{"compound": "chalcopyrite CdSiAs₂", "space_group": "I4̄2d, #122", "method": "DD-RSH-CAM with spin-orbit coupling", "computed bandgap [eV]": 1.55, "measured": "band gap 1.6 eV (chalcopyrite, 298 K)"}